DFT results

Compound  Symmetry  Case  lab value  Theory  Remark  Surface energy per unit area [J/m^2]
PdPt5Ge3(010) slab  #38  11.6 Å slab  -  DFT (PBEsol)  -  1.6
rock salt HfC(001) slab  #225  11.5 Å slab  HfC (phase not stated): mean surface energy 1.825 J/m² (1773 K, multiphase equilibrium)  DFT (PBEsol)  -  2.0
Au(111) slab  -  16.8 Å slab  Au (Fm-3m): mean surface energy 1.39 J/m² (polycrystal)  DFT (PBE)  -  0.7
BaCaZr2O6  Imm2  (100) surface, 11.8 Å film  -  rigid-ion Morse (force field)  doubtful: the cells may differ in a second way, such as a distortion that only some of them made, so their differences needn't come from the stated change  1.9